Q: What does r2SCAN meta-GGA give for monolayer α-In$_2$Se$_3$ (at +4% biaxial strain, uniform polarization reversal at fixed lattice) (remark: not checked against measurements)?
A: The switching barrier is 130.89 meV per 5-atom cell.

Task: estimate the r2SCAN meta-GGA result for an In$_2$S$_3$ monolayer (α-In$_2$Se$_3$ prototype) (at -2% biaxial strain, uniform polarization reversal at fixed lattice) (remark: not checked against measurements).
Answer: switching barrier 22.97 meV per 5-atom cell

Q: What does HSE06 on r²SCAN+rVV10 geometries give for an α-In2Se3-type monolayer of Ga2S3 (at -2% biaxial strain, uniform polarization reversal at fixed lattice) (remark: not checked against measurements; not at this method's own saddle)?
A: The switching barrier is 107.53 meV per 5-atom cell.